CdHg4ZnSe6 (Cm), (010) surface, 12.8 Å film; PBEsol; surface energy 0.20 J/m²
Mg5ZnO6 (C2/m, #12), (100) surface plane, 6.3 Å slab; MACE-MPA-0 (machine-learned potential); surface energy 0.78 J/m²
anti-CdCl2-type Cs2O, (11-20) surface plane, 4.1 Å slab; optB88-vdW (remark: doubtful: it includes the strain energy of another functional's geometry); surface energy 0.29 J/m²
LiInTe2 (P3m1), (11-20) surface, 6.9 Å film; PBE+D3(BJ) (remark: doubtful: it includes the strain energy of another functional's geometry); surface energy 0.39 J/m²
Li2SiO3 (Cmc21), (110) surface, 9.2 Å film; r²SCAN; surface energy 1.69 J/m²
CrNb2CN2 (Imm2, #44), (010) surface plane, 8.6 Å slab; LDA (remark: doubtful: it includes the strain energy of another functional's geometry); surface energy 1.94 J/m²
L10 PtZn (P4/mmm, #123), (110) surface plane, 6.1 Å slab; PET-OMAD-S (machine-learned potential); surface energy 1.70 J/m²
AgGaSeTe (P3m1), (11-20) surface, 7.7 Å film; PET-OMat-S (machine-learned potential); surface energy -0.45 J/m²